Calculated properties

crystal  space group  system  theory  remark  magnetic moment [μB per atom]
CoPd2Ni5 (001)  Immm  7.5 Å thin film  r²SCAN  -  0.82
Zr2Ir2CoNiAl2  P-4m2  -  PBEsol  -  0.14
MnTiF6  Fm-3m  -  r2SCAN+rVV10  -  0.62
FeSeO (010)  P21/c  5.2 Å thin film  r²SCAN  -  1.00
Li2UBr6  P-31c  -  HSE06+D3(BJ)  not the ground state  0.22
Na3CrO4 (100)  I-42m  12.5 Å thin film  HSE06  -  0.12
oP10-CrB4 (001)  -  7.1 Å thin film  r2SCAN+rVV10  -  0.15
Ti4CrN5 (110)  I4/mmm  8.4 Å thin film  HSE06  not the ground state  0.26
AgMnSe2  P-3m1  -  HSE12  -  1.00
Cs4RuO4 (001)  I4/m  11.8 Å thin film  r²SCAN  not the ground state  0.22
MnO2  -  (001)-oriented slab, approximately 10 Å thick, with S on the outermost O sites  PBEsol  -  1.00
BaOsFeO6 (11-20)  P312  10.2 Å thin film  HSE06  doubtful  0.11
Hf2Ir2Co2ZnIn  P-4m2  -  PBEsol  -  0.13
V5Mn6Ge (010)  Cmmm  6.0 Å thin film  r2SCAN+rVV10  doubtful  0.53
Co4PdNi  P-6m2  (11-20) surface, 3.8 Å film  PBEsol  -  1.43
Cs2IrCl4Br2 (100)  I4/mmm  7.4 Å thin film  N12  -  0.11
TiVO4  -  (010)-oriented slab, film thickness ca. 8 Å, Miller indices {100} in the underlying tetragonal lattice, S substitution at the outermost O positions  r²SCAN  -  0.17
LaCoSb2 (101)  P4/nmm  11.9 Å thin film  HSE06  -  0.47
Mn3Si2  R-3m  -  LDA  -  0.78
NiFe3Co3  Fmm2  -  r²SCAN  -  2.10
Ru2Co2NiAl5  -  (11-20)-oriented slab, around 8 Å in thickness, indices relative to the ordered structure's axes, outermost Al exchanged for Si  r²SCAN  -  0.15
Ni5Al  Pmmn  -  HSE06  -  0.52
Co3PtPd2  -  (100)-oriented slab, around 11 Å in thickness, indices relative to the ordered structure's axes, outermost Pd exchanged for Ir  optB88-vdW  -  1.13
Fe4RhPd4 (100)  I4/mmm  7.9 Å thin film  BLYP  -  1.57
CdNiF4  Cmmm  -  N12-SX  -  0.33
Co2PdNi (100)  I-4m2  5.4 Å thin film  PBEsol  -  1.21
Ru3Co5Ni2  Cm  -  PBEsol  -  0.74
CoPt2O6 (11-20)  P-31m  10.2 Å thin film  PBEsol  -  0.41
Fe2Co2PtNi  P-3m1  -  r2SCAN+rVV10  -  1.81
WIr3  -  (100)-oriented slab, approximately 9 Å in thickness, {0001}-oriented in the parent hexagonal frame, cobalt in place of the outermost iridium  PBEsol  -  0.40
Mg2CuAs2O8  P-1  -  r²SCAN  -  0.08
MgNbCo2  -  (110)-oriented slab, approximately 9 Å thick, with Ni on the outermost Co sites  PBEsol  -  0.11